formula; symmetry; case; functional; remark; result
Li2 Nb1 O4 Ta1; P-6m2; at T = 300 K; r²SCAN; -; "frequency at 50% cumulative lattice thermal conductivity 173 1/cm; frequency at 90% cumulative lattice thermal conductivity 277 1/cm"
In1 N1 O1 Zn1; Pca2_1; -; r²SCAN; -; mean LO phonon frequency ωLO 66 meV
Zn2Ga2O5; R3m; electrons; HSE06 + spin-orbit coupling; -; "Seebeck coefficient at 300 K and a carrier concentration of 1e+18 cm⁻³ -321 μV/K; Seebeck coefficient at 300 K and a carrier concentration of 1e+19 cm⁻³ -142 μV/K; Seebeck coefficient at 300 K and a carrier concentration of 1e+20 cm⁻³ -38 μV/K"
Cu1 Na5 O2 S1; P4/mmm; -; r²SCAN; without LO-TO splitting; top zone-centre optical mode 664 1/cm
Ba3PtAl10O20; C2/m; electrons; HSE06 + spin-orbit coupling; The electrons are so heavy that they may hop rather than move in bands, which the calculation assumes; "peak thermoelectric power factor per relaxation time at 300 K 0.66 ×10¹⁰ W/(m K² s); peak thermoelectric power factor per relaxation time at 600 K 0.52 ×10¹⁰ W/(m K² s); peak thermoelectric power factor per relaxation time at 900 K 0.74 ×10¹⁰ W/(m K² s)"
SbB2O4F; P32; at 300 K; r²SCAN; -; "3rd-order/2nd-order force ratio in percent for thermal displacements with classical statistics 11; percentage of the inverse lifetime of heat-carrying phonons due to four-phonon collisions 14; percentage contribution of tunneling to thermal conductivity 13"
Ca3 O5 Si1; P6_3mc; -; r²SCAN; -; "first-neighbor distance r(Si–O) 1.64 angstrom; first-neighbor distance r(Ca–O) 2.30 angstrom"
Ag2 Al1 B1 S4; I-4; electrons as charge carriers; HSE06 + spin-orbit coupling; -; "Seebeck coefficient at 600 K and a carrier concentration of 1e+18 cm⁻³ -443 μV/K; Seebeck coefficient at 600 K and a carrier concentration of 1e+19 cm⁻³ -256 μV/K; Seebeck coefficient at 600 K and a carrier concentration of 1e+20 cm⁻³ -121 μV/K"
O12 P3 Ta1 Ti1; R3c; -; r²SCAN; -; "frequency of the strongest IR mode 945 1/cm; intensity of the strongest infrared line 5761 km/mol; sum of infrared (IR) band intensities 28365 km/mol; maximum polar LO phonon wavenumber 1270 1/cm"
Fe2 S3 Se1; Pm; at T = 600 K; r²SCAN; -; "lattice thermal conductivity along the a axis 11 W/mK; κL,b 18 W/mK; LTC along the c-axis 11 W/mK"
Bi1 Ga2 In1 S6; C2/c; at T = 300 K; r²SCAN; -; "lattice thermal conductivity along the a axis 1.0 W/mK; κL,b 1.1 W/mK; LTC along the c-axis 1.4 W/mK"
Rh1 S1 Sb1; P2_13; -; HSE06 + spin-orbit coupling; -; σ/τ (undoped, 900 K) 0.0035 ×10¹⁸ per Ω m s
CaLaAlO4; I4mm; at 300 K; r²SCAN; -; "lattice thermal conductivity along the a axis 7.7 W/mK; κL,b 7.7 W/mK; LTC along the c-axis 4.9 W/mK"
monazite-type LaCrO4; -; -; r²SCAN+U; -; "1D u_rms(La) at 0 K 0.035 angstrom; 1D u_rms(Cr) at 0 K 0.039 angstrom; 1D u_rms(O) at 0 K 0.063 angstrom"
Ga1 O2 P1 S2; C2; -; r²SCAN; signs depend on the cell's orientation; "ionic contribution to the Pockels coefficient r61 -1.46 pm/V; ionic contribution to the Pockels coefficient r32 0.89 pm/V; ionic contribution to the Pockels coefficient r41 0.93 pm/V; ionic contribution to the Pockels coefficient r43 0.01 pm/V; ionic contribution to the Pockels coefficient r12 -0.14 pm/V; ionic contribution to the Pockels coefficient r22 -0.51 pm/V"
I1 O7 V1 Zn2; Pc; -; r²SCAN; -; formation energy per atom -1.53 eV/atom
Bi2 Ga1 Mn1 O6; P1; -; r²SCAN+U and HSE06; -; maximum polar LO phonon wavenumber 682 1/cm
Re1 S1 Te1; F-43m; electrons as charge carriers; HSE06 + spin-orbit coupling; -; "peak thermoelectric power factor per relaxation time at 300 K 6.6 ×10¹⁰ W/(m K² s); peak thermoelectric power factor per relaxation time at 600 K 15 ×10¹⁰ W/(m K² s); peak thermoelectric power factor per relaxation time at 900 K 23 ×10¹⁰ W/(m K² s)"
Se1 Te2 Zn3; Cc; -; r²SCAN+rVV10; -; "E_hull 13 meV atom⁻¹; cohesive energy 2.75 eV/atom; crystallographic density Dx 5.62 g/cm³; energy of formation including the spin-orbit interaction -0.612 eV/atom"
In5SnSb3Te; P1; -; HSE06 + spin-orbit coupling; -; "S (undoped, highest-σ direction, 300 K) -166 μV/K; S (undoped, highest-σ direction, 600 K) -99 μV/K; S (undoped, highest-σ direction, 900 K) -80 μV/K; zero-doping Seebeck coefficient at 300 K in the second most conductive principal direction -180 μV/K; zero-doping Seebeck coefficient at 600 K in the second most conductive principal direction -104 μV/K; zero-doping Seebeck coefficient at 900 K in the second most conductive principal direction -85 μV/K"
Co1 Cs1 Ho1 Se3; Cmcm; -; r²SCAN+rVV10; -; "1D u_rms(Cs) at 0 K 0.049 angstrom; 1D u_rms(Ho) at 0 K 0.036 angstrom; 1D u_rms(Co) at 0 K 0.048 angstrom; 1D u_rms(Se) at 0 K 0.044 angstrom"
X2-Y2SiO5; C2/c; -; r²SCAN; -; "avg. on-site spring constant k of Y 239 N/m; avg. on-site spring constant k of Si 744 N/m; avg. on-site spring constant k of O 261 N/m"
Ge2 Mg1 Y2; P4/mbm; electrons as charge carriers; r²SCAN + spin-orbit coupling; The undoped crystal's own electrons and holes change the coefficient by 10 μV/K or more up to 10²¹ per cm³ at 300 K, up to 10²¹ at 600 K and up to 10²¹ at 900 K, and the second set's often at heavier doping and lower temperature too. Those values, of which some even have their sign reversed, hang on the overlap, and on giving electrons and holes the same relaxation time. r2SCAN can close a real gap. HSE06 gives these bands no gap; "Seebeck coefficient at 900 K and a carrier concentration of 1e+18 cm⁻³ 7 μV/K; Seebeck coefficient at 900 K and a carrier concentration of 1e+19 cm⁻³ 7 μV/K; Seebeck coefficient at 900 K and a carrier concentration of 1e+20 cm⁻³ 7 μV/K; Seebeck coefficient at 900 K and a carrier concentration of 1e+21 cm⁻³ 8 μV/K"
tetragonal As2O5; -; at T = 600 K; r²SCAN; -; "3rd-order/2nd-order force ratio in percent for thermal displacements with classical statistics 18; percentage of the inverse lifetime of heat-carrying phonons due to four-phonon collisions 20; percentage contribution of tunneling to thermal conductivity 26"
Pd2 Si2 Tm1; I4/mmm; -; r²SCAN; -; "1D u_rms(Tm) at 298 K 0.081 angstrom; 1D u_rms(Pd) at 298 K 0.079 angstrom; 1D u_rms(Si) at 298 K 0.076 angstrom"
Ba2 Er1 O6 Sb1; Fm-3m; -; r²SCAN; -; "Fröhlich coupling constant α for electrons 2.05; binding energy of the electron polaron 118 meV; e⁻ polaron eff. mass 0.59 mₑ; hole–LO-phonon Fröhlich coupling αh 4.62; binding energy of the hole polaron 278 meV; h⁺ polaron eff. mass 7.5 mₑ"
Al2 As1 Cu1 Se2; I-4m2; at T = 300 K; r²SCAN; -; "lattice thermal conductivity κL 8.3 W/mK; kL (no isotope scattering) 8.4 W/mK; lattice contribution to the thermal conductivity with 100 nm grains 4.2 W/mK; lattice thermal diffusivity 4.8 mm²/s; CV 1.71 MJ/(m³ K); heat-capacity-weighted mean anharmonic linewidth relative to frequency (%) 1.4"
Ca1 P1; P-6m2; -; r²SCAN; -; "NLO coefficient d_powder 6.73 pm/V; maximum second-order NLO coefficient d for co-polarized fundamental and SH waves 9.76 pm/V; Miller coefficient 0.024 pm/V"
B7 Cr3 I1 O13; F-43c; at T = 600 K; r²SCAN+U; -; "median mean free path of heat-carrying phonons 17 nm; median group speed of heat-conducting phonon modes 3.1 km/s; median τ of heat-carrying phonons 5.7 ps"
As2 S2 Se1; R-3m; electrons as charge carriers; HSE06 + spin-orbit coupling; -; "Seebeck coefficient at 300 K and a carrier concentration of 1e+18 cm⁻³ -415 μV/K; Seebeck coefficient at 300 K and a carrier concentration of 1e+19 cm⁻³ -227 μV/K; Seebeck coefficient at 300 K and a carrier concentration of 1e+20 cm⁻³ -96 μV/K; Seebeck coefficient at 300 K and a carrier concentration of 1e+21 cm⁻³ -64 μV/K"
Se1 Zn1; R3m; at T = 300 K; r²SCAN; -; "median mean free path of heat-carrying phonons 110 nm; median group speed of heat-conducting phonon modes 2.3 km/s; median τ of heat-carrying phonons 47 ps"
B4 O11 Sc2 Sr2; P-1; hole-type charge carriers; r²SCAN + spin-orbit coupling; -; "Seebeck coefficient at 600 K and a carrier concentration of 1e+18 cm⁻³ 751 μV/K; Seebeck coefficient at 600 K and a carrier concentration of 1e+19 cm⁻³ 553 μV/K; Seebeck coefficient at 600 K and a carrier concentration of 1e+20 cm⁻³ 355 μV/K; Seebeck coefficient at 600 K and a carrier concentration of 1e+21 cm⁻³ 160 μV/K"